DFT results

DFT-PBEsol predicts that Al$_{3}$Ga$_{2}$P$_{4}$As(010) in No. 44 (film thickness 3.9 Å) has an electron affinity of 3.81 eV.
DFT-HSE06 gives ZnCu$_{2}$SiS$_{3}$Se(010) in No. 8 (film thickness 7.4 Å) an electron affinity of 3.59 eV.
DFT-HSE06 predicts that the (001) surface of VAlF5 in Immm (7.6 Å film) has an electron affinity of 3.87 eV.
HSE12 gives Zn$_{2}$KRbP$_{2}$(11$\bar{2}$0) in No. 164 (film thickness 6.1 Å) an electron affinity of 2.29 eV.